Computed values

Within r2SCAN with spin–orbit coupling, AgAuO2 (P21/c) (remark: The undoped crystal's own electrons and holes change the coefficient by 10 μV/K or more up to 10¹⁹ per cm³ at 900 K, and the second set's often at heavier doping and lower temperature too. Those values, of which some even have their sign reversed, hang on the gap, and on giving electrons and holes the same relaxation time. r2SCAN usually makes a gap too narrow. HSE06 gives these bands a gap of 1.85 eV) is found to have a 600 K conductivity-to-relaxation-time ratio (undoped) of 0.0030 ×10¹⁸ per Ω m s and a 900 K conductivity-to-relaxation-time ratio (undoped) of 0.084 ×10¹⁸ per Ω m s.

CrPdO$_4$ (#65) (temp. 300 K) was studied in DFT (r2SCAN), where its single-grain lattice thermal conductivity κ$_l$ (a axis, 100 nm grain) equals 15 W/m-K, its b-axis lattice thermal conductivity of a single 100 nm grain equals 18 W/m-K and its κ$_L$ along c in a single 100 nm grain equals 35 W/m-K.

CrInTeO$_6$ (#163) was studied in r2SCAN+U, where its Te–O nearest-neighbor distance equals 1.93 Å, its Cr–O nearest-neighbor distance equals 1.98 Å and its In–O nearest-neighbor distance equals 2.19 Å.

C49 HfSi$_2$ (temp. 600 K) was studied in DFT (r2SCAN) (remark: metallic, and in good metals electrons carry most of the heat; by r2SCAN, their part is 44 W/(m K) at 300 K; the lattice part leaves out scattering by electrons, so may be too high), where its κ$_L$ along a equals 10 W/m-K, its lattice thermal conductivity along the b axis equals 5.8 W/m-K and its lattice thermal conductivity along [001] equals 13 W/m-K.

Within DFT (r2SCAN), half-Heusler BiPdY (temp. 600 K) is found to have a κ$_{lat}$ of 2.9 W/m-K, a lattice thermal conductivity κ$_l$ in the absence of isotopic disorder of 2.9 W/m-K, a lattice thermal conductivity κ$_L$ for 100 nm grains of 2.0 W/m-K, a lattice component of thermal diffusivity of 1.7 mm²/s, a volumetric heat capacity at constant volume of 1.65 MJ/(m³ K) and a heat-capacity-weighted anharmonic phonon linewidth as a percentage of frequency of 1.9.

VAlY$_2$O$_6$ (#14) was studied in r2SCAN+U (remark: without LO-TO splitting), where its ω$_{max}$(Γ) equals 717 cm-1.

Within DFT (r2SCAN), hexagonal Pd2Ge (P-62m) is found to have a phonon cutoff energy of 33 meV.

Within r2SCAN with spin–orbit coupling, CdZn2O3 (Cc) (remark: The undoped crystal's own electrons and holes change the coefficient by 10 μV/K or more up to 10¹⁸ per cm³ at 600 K and up to 10¹⁹ at 900 K, and the second set's often at heavier doping and lower temperature too. Those values, of which some even have their sign reversed, hang on the gap, and on giving electrons and holes the same relaxation time. r2SCAN usually makes a gap too narrow. HSE06 gives these bands a gap of 1.72 eV) is found to have an intrinsic thermopower along the most conductive direction at 300 K of -770 μV/K, an intrinsic thermopower along the most conductive direction at 600 K of -358 μV/K, an intrinsic thermopower along the most conductive direction at 900 K of -228 μV/K, an undoped Seebeck coefficient along the second-best conducting direction at 300 K of -813 μV/K, an undoped Seebeck coefficient along the second-best conducting direction at 600 K of -370 μV/K and an undoped Seebeck coefficient along the second-best conducting direction at 900 K of -236 μV/K.

CoLaB$_3$O$_7$ (#67) (temp. 600 K) was studied in r2SCAN+U, where its upper cut-off frequency enclosing 50% of the integrated spectral thermal conductivity κ(ω) for 100 nm grains equals 197 cm-1 and its upper cut-off frequency enclosing 90% of the integrated spectral thermal conductivity κ(ω) for 100 nm grains equals 719 cm-1.

Within DFT (r2SCAN), TaPrO$_4$ (#14) (remark: 4f levels left out) is found to have a distance to the convex hull of 14 meV/atom, a crystal density of 7.94 g/cm³ and a heat of formation with spin-orbit effects included of -3.441 eV/atom.

Within PBEsol with spin–orbit coupling, Ir$_2$CaSi$_2$ (#139) is found to have an electron-phonon resistivity at 300 K of 13.0 μΩ-cm.

Within r2SCAN with spin–orbit coupling, conduction electrons in HgGeTe (#156) (remark: The undoped crystal's own electrons and holes change the coefficient by 10 μV/K or more up to 10²¹ per cm³ at 300 K, up to 10²¹ at 600 K and up to 10²¹ at 900 K, and the second set's often at heavier doping and lower temperature too. Those values hang on the overlap, and on giving electrons and holes the same relaxation time. r2SCAN can close a real gap. HSE06 gives these bands no gap) is found to have a Seebeck coefficient (1e+18 cm⁻³ doping, 600 K) of -11 μV/K, a Seebeck coefficient (1e+19 cm⁻³ doping, 600 K) of -11 μV/K, a Seebeck coefficient (1e+20 cm⁻³ doping, 600 K) of -11 μV/K and a Seebeck coefficient (1e+21 cm⁻³ doping, 600 K) of -10 μV/K.

Within r2SCAN with spin–orbit coupling, holes in PdP2O6 (C2/c) (remark: The holes are so heavy that they may hop rather than move in bands, which the calculation assumes) is found to have a Seebeck coefficient (1e+18 cm⁻³ doping, 600 K) of 831 μV/K, a Seebeck coefficient (1e+19 cm⁻³ doping, 600 K) of 633 μV/K, a Seebeck coefficient (1e+20 cm⁻³ doping, 600 K) of 434 μV/K and a Seebeck coefficient (1e+21 cm⁻³ doping, 600 K) of 231 μV/K.

Al$_4$CdAs$_4$Se (#160) was studied in DFT (r2SCAN) (remark: signs depend on the cell's orientation), where its electronic contribution to the Pockels coefficient r$_{33}$ equals -2.29 pm/V, its electronic contribution to the Pockels coefficient r$_{22}$ equals 1.48 pm/V, its electronic contribution to the Pockels coefficient r$_{51}$ equals 1.10 pm/V and its electronic contribution to the Pockels coefficient r$_{13}$ equals 1.14 pm/V.

In$_2$MgCa (#225) was studied in DFT (r2SCAN), where its phonon free energy at 50 K equals 21 meV/atom, its phonon free energy at 100 K equals 14 meV/atom, its phonon free energy at 200 K equals -13 meV/atom, its phonon free energy at 298 K equals -51 meV/atom, its phonon free energy at 600 K equals -214 meV/atom and its phonon free energy at 1000 K equals -489 meV/atom.

W$_3$CsCl$_9$ (#147) was studied in r2SCAN+U+rVV10, where its upper limit of the phonon spectrum equals 339 cm-1, its average phonon frequency equals 179 cm-1, its Debye temperature from the mean lattice vibrational frequency equals 344 K, its largest phonon DOS gap equals 92 cm-1, its zero-point vibrational energy equals 33.3 meV/atom and its gravimetric heat capacity at constant volume (298 K) equals 0.299 J/(g K).